First-principles data

We ran r2SCAN+D3(BJ) on ordered Hf0.5Zr0.25Ti0.25SSe in P1 (remark: doubtful: the cell and its end members may not have kept one structure) and found that its energy of mixing from HfZrS2Se2 and HfTiS2Se2 in the Cm structure is 5.008 meV/atom.